Computed values

Q: What does r2SCAN give for Al3ZnRh (P21/c)?
A: The fraction of incident sunlight absorbed by an opaque specimen is 45 %, the luminous transmittance T_lum for a 10 nm thin film is 13 %, the hyperbolic spectral bandwidth Δ(ħω) is 0.00 eV and the mean imaginary part of the interband dielectric function from 800 to 2500 nm is 24.

Task: estimate the r2SCAN result for Y2NbIr3 (P63/mmc).
Answer: mean imaginary part of the interband dielectric function from 800 to 2500 nm 30

Q: What does r2SCAN shifted to the HSE06 gap give for Ho2SiO4Se (Pbcm)?
A: The refractive index for 589 nm light polarised parallel to the a-axis is 2.25, the n (E ∥ b, λ = 589 nm) is 2.25 and the index of refraction along c at a wavelength of 589 nm is 2.21.

Q: What does r2SCAN give for Li2SrSiS4 (I-42m)?
A: The energy separation between the two highest valence bands is 0.35 eV.

Task: estimate the r2SCAN+U+rVV10 result for KNaFeCl4 (P21).
Answer: closest Fe–Cl contact distance 2.30 Å, closest Na–Cl contact distance 2.86 Å and closest K–Cl contact distance 3.07 Å

Q: What does r2SCAN give for In6CuLa (P4/mmm)?
A: The ΔEf is -0.27 eV/atom.

Task: estimate the r2SCAN result for Ga2Au3Pt (Cmc21).
Answer: abs. cross section per particle volume (small sphere in water, 400–700 nm) 16 μm²/μm³ and abs. cross section per particle volume (small sphere in water, 700–1350 nm) 4.1 μm²/μm³

Q: What does r2SCAN give for Co2NiCu (P4mm)?
A: The lightness (L*) is 84, the a* value is 3, the CIELAB b* (+ yellow, − blue) is 3 and the chroma in the CIE L*a*b* colour space is 4.

Task: estimate the r2SCAN result for Hf2YB6 (P6/mmm).
Answer: ΔEf -0.90 eV/atom

Task: estimate the r2SCAN+rVV10 result for AuLaBaSe2S (Cmcm).
Answer: mean atoms-in-molecules (AIM) basin volume for Ba 26.6 Å3, mean atoms-in-molecules (AIM) basin volume for La 20.8 Å3, mean atoms-in-molecules (AIM) basin volume for Au 23.8 Å3, mean atoms-in-molecules (AIM) basin volume for Se 32.7 Å3 and mean atoms-in-molecules (AIM) basin volume for S 25.6 Å3

Task: estimate the HSE06 result for C5H11Cl2O3V (P-1).
Answer: theoretical band-gap energy 3.54 eV

Task: estimate the r2SCAN result for BaPd3Ag2 (P6/mmm).
Answer: closest Pd–Ag contact distance 2.75 Å and closest Ba–Ag contact distance 3.27 Å